{"compound": "CH2OH_ads → HCHO_ads + H_ads on aluminum-terminated Ni2Al3(10-11)", "method": "harmonic transition-state theory on optB88-vdW//rev-vdW-DF2", "remark": "the same calculation in rev-vdW-DF2 missed its lab check on barriers", "log₁₀ of the forward rate constant kf (s⁻¹) at 200 °C": 8.8, "log₁₀ of the forward rate constant kf (s⁻¹) at 300 °C": 9.5, "log₁₀ of the forward rate constant kf (s⁻¹) at 400 °C": 10.0, "log₁₀(k_−1/s⁻¹), reverse step, per site with θ = 1 for each reacting adsorbate, T = 300 °C": 0.1}
{"compound": "β-Si3N4(0001) with 6.0 NH2 and 6.0 NH per nm²", "system": "Cl atom (in Cl4Si2; bonded to Si; one of 4 alike) of the adsorbed product of the step N-Si(SiCl3)Cl2* + H → N-Si(SiCl3)Cl* + HCl (earlier: Si2Cl6 binds at N-H and loses Cl as HCl; SiCl3 = trichlorosilyl), coverage 0.67 per nm²", "method": "PBEsol ΔSCF on r²SCAN+rVV10 geometries", "remark": "not checked against measurements; the product may have lower forms", "Cl 2p3/2 BE shift (reference: Cl attached to Si in Si2Cl6 vapor) [eV]": -2.01}
{"compound": "Os-Al compound OsAl", "space_group": "Pm-3m", "system": "vacancy-mediated migration of Mn, Os sublattice, paired with V_Os, rich limits at the elemental references or the onset of spontaneous vacancy formation, other compounds not considered", "method": "PBEsol on r²SCAN geometries", "remark": "the same calculation in r2SCAN missed its lab check; an upper bound; diffusion in real samples may be far faster", "Q with thermal equilibrium vacancies (Os-rich limit) [eV]": 4.33, "Q with thermal equilibrium vacancies (Al-rich limit) [eV]": 3.63}
{"compound": "interstitial H in amorphous In-Hf oxide (In:Hf = 5:1)", "system": "charge +1, as a hydroxyl whose O is bonded to Hf at 2.10 Å, In at 2.10 Å, with the next O 1.95 Å from H", "method": "DFT (r2SCAN)", "remark": "a learned potential made the glass; this method's wavenumbers just missed their lab check", "harmonic O–H bond-stretching wavenumber [1/cm]": 3542, "R_O-H [Å]": 0.973, "Bader charge of H [e]": 0.59}
{"compound": "reaction Zr(cyclo[C(CH2)CHCHCHCH])(CH3O)(MeCp)(CH3)* → Zr(CH3O)(MeCp)(CH3)* + cyclo[C(CH2)CHCHCHCH]* on Si-terminated ZrSi2(021) (axes c < a < b)", "method": "r²SCAN+rVV10//rev-vdW-DF2", "remark": "this method puts whole depositions too far uphill", "ΔEr (each adsorbed species calculated separately) [eV]": -1.16}
{"compound": "reaction 7/3 AlH3(N(CH3)3)(g) + 1/3 [CuI]3(g) → CuAl2(s) + 1/3 AlI3(g) + 7/3 N(CH3)3(g) + 7/2 H2(g)", "method": "CCSD(T) with measured sublimation enthalpies and rev-vdW-DF2's formation energy of the solid", "enthalpy of reaction at 298 K [eV]": -0.69}
{"compound": "Mo", "space_group": "Im-3m", "system": "W_Mo-N_i pair, cell with 108 lattice sites, defect–defect distance 4.85 Å, 1 bridging host atom, N 6-fold coordinated to Mo", "method": "DFT (r2SCAN)", "remark": "not checked against measurements", "pair binding energy (positive when binding is favorable) [eV]": 0.015}
{"compound": "wurtzite AlN", "space_group": "P63mc", "system": "Tc replacing Al (TcAl), total magnetic moment 4 μB for q = 0 and 5 μB for q = -1, metastable configuration at q = 0", "method": "HISS", "remark": "such values missed their lab check", "photon energy of vertical emission on electron capture at charge 0, if radiative [eV]": 1.74, "vertical optical transition energy for electron ionization at q = -1 [eV]": 3.72, "vertical emission energy for radiative capture of a hole by the defect in charge state -1 [eV]": 2.90, "vertical optical transition energy for hole ionization at q = 0 [eV]": 4.87}